Computed values

Pt2Ti4CN2 (space group P-3m1) by DFT-r2SCAN => density ρ 9.76 g cm⁻³, energy relative to competing phases 113 meV per atom, crystal binding energy relative to isolated atoms 6.58 eV per atom, D(EF) 0.54 per eV per atom
Ag3SiTe3 (space group P-3) by r2SCAN+rVV10 => density ρ 6.18 g cm⁻³, energy relative to competing phases 54 meV per atom, crystal binding energy relative to isolated atoms 3.15 eV per atom
Cu3Li3P2Se8 (space group I-43m) by r2SCAN+rVV10 => density ρ 4.46 g cm⁻³, energy relative to competing phases 89 meV per atom, crystal binding energy relative to isolated atoms 3.35 eV per atom
ZnRb2Te2 (space group P42/mcm) by r2SCAN+rVV10 => density ρ 4.33 g cm⁻³, energy relative to competing phases 34 meV per atom, crystal binding energy relative to isolated atoms 2.67 eV per atom
pyrochlore yttrium dititanate by DFT-r2SCAN => density ρ 4.98 g cm⁻³, energy relative to competing phases 9 meV per atom, crystal binding energy relative to isolated atoms 7.05 eV per atom; vs experiment: density 5.03 g/cm³ (pyrochlore, directly measured density)
RbGa3Te4 (space group Pbam) by r2SCAN+rVV10 => density ρ 5.06 g cm⁻³, energy relative to competing phases 21 meV per atom, crystal binding energy relative to isolated atoms 3.10 eV per atom
AlFe6Ge (space group P-6m2) by DFT-r2SCAN => density ρ 7.39 g cm⁻³, energy relative to competing phases 49 meV per atom, crystal binding energy relative to isolated atoms 4.52 eV per atom, D(EF) 0.51 per eV per atom
TiTa3C4 (space group Pm-3m) by DFT-r2SCAN => density ρ 12.15 g cm⁻³, energy relative to competing phases 8 meV per atom, D(EF) 0.30 per eV per atom
Mo2Te3Se (space group P-6m2) by r2SCAN+rVV10 => density ρ 7.44 g cm⁻³, energy relative to competing phases 23 meV per atom, crystal binding energy relative to isolated atoms 4.10 eV per atom
NbO(AsO4) (space group P4/n) by DFT-r2SCAN => density ρ 4.67 g cm⁻³, energy relative to competing phases -49 meV per atom, crystal binding energy relative to isolated atoms 5.47 eV per atom
Ga3Sr2Ge (space group Fmmm) by DFT-r2SCAN => density ρ 5.02 g cm⁻³, energy relative to competing phases -15 meV per atom, crystal binding energy relative to isolated atoms 3.31 eV per atom, D(EF) 0.22 per eV per atom
ZnMg2N2 (space group I4/mmm) by DFT-r2SCAN => density ρ 3.99 g cm⁻³, energy relative to competing phases 63 meV per atom, crystal binding energy relative to isolated atoms 3.51 eV per atom
Mo2NbTaB4 (space group Pm) by DFT-PBEsol => density ρ 9.93 g cm⁻³, energy relative to competing phases 4 meV per atom, D(EF) 0.38 per eV per atom
divanadium phosphide (space group Pnma) by DFT-r2SCAN => density ρ 5.86 g cm⁻³, energy relative to competing phases -9 meV per atom, crystal binding energy relative to isolated atoms 5.11 eV per atom, D(EF) 0.64 per eV per atom
lithium orthovanadate (space group I-42m) by DFT-r2SCAN => density ρ 2.69 g cm⁻³, energy relative to competing phases 17 meV per atom, crystal binding energy relative to isolated atoms 5.13 eV per atom
Pt3MgNa2 (space group P63/mmc) by DFT-r2SCAN => density ρ 10.07 g cm⁻³, energy relative to competing phases -24 meV per atom, crystal binding energy relative to isolated atoms 4.03 eV per atom, D(EF) 0.36 per eV per atom
PbGe2O6 (space group P-31m) by DFT-r2SCAN => density ρ 7.67 g cm⁻³, energy relative to competing phases 5 meV per atom, crystal binding energy relative to isolated atoms 4.61 eV per atom
CaB2C2 (space group I4/mcm) by DFT-r2SCAN => density ρ 2.70 g cm⁻³, energy relative to competing phases -68 meV per atom, crystal binding energy relative to isolated atoms 6.36 eV per atom
V2ScTe3 (space group P6322) by r2SCAN+rVV10 => density ρ 6.18 g cm⁻³, energy relative to competing phases 94 meV per atom, crystal binding energy relative to isolated atoms 4.42 eV per atom, D(EF) 0.48 per eV per atom
sodium peroxide (space group P-62m) by r2SCAN+rVV10 => density ρ 2.71 g cm⁻³, energy relative to competing phases -77 meV per atom, crystal binding energy relative to isolated atoms 3.23 eV per atom; vs experiment: density 2.55 g/cm³ (293 K)
TcTi5La6Sb5AsO36 (space group C2) by DFT-r2SCAN => density ρ 5.53 g cm⁻³, energy relative to competing phases 21 meV per atom, crystal binding energy relative to isolated atoms 5.91 eV per atom
Bi2SrO6 (space group P-31m) by DFT-r2SCAN => density ρ 6.92 g cm⁻³, energy relative to competing phases 21 meV per atom, crystal binding energy relative to isolated atoms 4.09 eV per atom
calcium thiosilicate (space group Fd-3m) by DFT-r2SCAN => density ρ 2.50 g cm⁻³, energy relative to competing phases 195 meV per atom, crystal binding energy relative to isolated atoms 4.53 eV per atom
TiZnNa2Se4 (space group I-42m) by r2SCAN+rVV10 => density ρ 4.35 g cm⁻³, energy relative to competing phases 80 meV per atom, crystal binding energy relative to isolated atoms 3.60 eV per atom